r2SCAN run on Au2Pb3 (P63/mmc), +0.5% biaxial strain in the (0001) plane finished: electronic density of states near the Fermi level (within about 0.2 eV) = 0.482 states/eV per atom, strain energy = 0.200 meV atom⁻¹, average of the two in-plane principal stresses (tension taken as positive) = 0.217 GPa
HSE06 run on In2GaS (Cmcm), -3% biaxial strain in the (010) plane finished: electronic density of states near the Fermi level (within about 0.2 eV) = 0.290 states/eV per atom, average of the two in-plane principal stresses (tension taken as positive) = -3.092 GPa